DFT results

With r²SCAN+rVV10, we obtain for a single Ir adatom at an A-type step on Ir(111) with Ti in every other edge site (remark: this method missed its lab check on metal adatoms; the added element's arrangement is assumed) an adsorption energy at the step foot, relative to the free atom (negative = bound) of -7.305 eV. Calculations on a single Al adatom at an A step (with a square microfacet) of Cu(111) with GGA-PBEsol (remark: the same calculation in r2SCAN+rVV10 missed its lab check on metal adatoms) yield an adsorption energy at the step foot, relative to the free atom (negative = bound) of -4.302 eV.